First-principles data

HSE06 on r2SCAN geometries run on low-density a-InGaZnO4 model with ρ = 4.75 g·cm⁻³, O atom (bonded to 2 In and 1 Ga; 3.80 Å from the defect) at interstitial H (charge -1; as a hydroxyl; nearest metals Zn at 2.3 Å, Ga at 2.3 Å, In at 2.6 Å, In at 2.8 Å and In at 2.8 Å) (remark: such values missed their lab check; a learned potential made the glass; it may ionize in a larger cell; metals trap two of the electrons, and in HSE06 such forms are almost never as stable as charge +1; includes a lasting rearrangement of the glass) finished: ¹⁷O QCC (C_Q) = 4.88 MHz
r2SCAN with semicore states run on amorphous In-Ga-Zn oxide (In:Ga:Zn = 2:1:1), O atom (bonded to 3 In and 1 Ga at 1.86 to 2.37 Å), defect-free, quenched sample 4 (remark: such values missed their lab check; a learned potential made the glass; the sign means little, as η is near 1) finished: ¹⁷O QCC (C_Q) = 1.66 MHz
r2SCAN run on amorphous indium gallium oxide with an atomic In:Ga ratio of 3:1, O atom (bonded to 2 In and 1 Ga; 3.73 Å from the defect) at an O vacancy (charge 0; the missing O was bonded to 1 In and 2 Ga; nearest metals Ga at 2.0 Å, In at 2.0 Å, Ga at 2.7 Å, Ga at 3.2 Å and In at 3.5 Å) (remark: such values missed their lab check; a learned potential made the glass) finished: ¹⁷O QCC (C_Q) = 4.53 MHz, EFG tensor asymmetry = 0.56
r2SCAN run on amorphous indium zinc oxide with an atomic In:Zn ratio of 1:1, O atom (bonded to 3 In; 1.60 Å from the defect) at an O vacancy holding two H (charge +2; as one H on metal and a hydroxyl; the missing O was bonded to 2 In and 1 Zn; nearest metals Zn at 1.9 Å, In at 2.0 Å, In at 2.3 Å, In at 3.2 Å and In at 3.4 Å) (remark: such values missed their lab check; a learned potential made the glass) finished: ¹⁷O QCC (C_Q) = 4.16 MHz, EFG tensor asymmetry = 0.38